First-principles data

Compound & Space group & Case & Theory & Result \\
\hline
AlGaP2 & Pmm2 & - & SevenNet-l3i5 (machine-learned potential) & total energy with respect to the P-4m2 configuration with 22% unlike-atom pairs -0.715 meV atom⁻¹ \\
CaTa2O6 & P42/mnm & - & PET-OMat-S (machine-learned potential) & B0 173 GPa \\
TaNiSi & F-43m & - & PET-OMat-S (machine-learned potential) & arithmetic mean of the Voigt and Reuss shear moduli 65.11 GPa; VRH Young's modulus 175.9 GPa; stiffness matrix element C11 278.0 GPa; stiffness matrix element C12 155.8 GPa; stiffness matrix element C44 67.91 GPa; ν_VRH 0.351 \\
β-Zr & Im-3m & P = 1.5 GPa & rSCAN & D(E) averaged from about 0.2 eV below to about 0.2 eV above EF 1.701 states/eV per atom; avg. Fermi velocity vF 4.214 10⁵ m/s \\